Simulation summary

TiFeCoSi (P4222, no. 93)
functional: SevenNet-0 (machine-learned potential)
bulk elastic modulus: 199 GPa

ordered ScInTe1.75Se0.25 (R3m, no. 160)
functional: PBEsol
mean atomic volume: 28.6 Å³/atom